formula & space group & case & functional & remark & hole mass (harmonic mean over directions) [m_e] \\
\hline
rubidium silver carbide RbAgC$_2$ & P4$_2$/mmc & on the lattice of CsAgC2 & LDA & doubtful: it relaxed to a cell whose proportions differ from the given one's by over 8% & 1.076 \\
MgCd$_5$S$_5$Se & P3m1 & - & r²SCAN & - & 0.462 \\
thoreaulite (Ta$_2$SnO$_6$) & - & - & GLLB-SC & - & 1.327 \\
Cd$_3$Be$_2$STe$_4$ & Cm & - & r²SCAN & doubtful & 0.324 \\